Simulation summary

Compound; Symmetry; System; Theory; Result
Rh5Ga3; Pbam, #55; -; PBE; heat of formation -0.51 eV/atom
MnPtAu; Imm2, #44; -; PBE; "maximum local magnetic moment 3.74 μB; saturation magnetisation μ_0M_s 0.00 T; magnitude of the spin polarization at the Fermi level 0.0 %; lowest energy among non-FM spin configurations, referenced to FM -117 meV per magnetic atom"
Ho2Nb2Ru7Ge6; Fmmm, #69; non-spin-polarized; PBE; compression modulus 176 GPa
Na2MnGeS4; I-4, #82; -; r2SCAN; "shear modulus 8 GPa; Young modulus 23 GPa"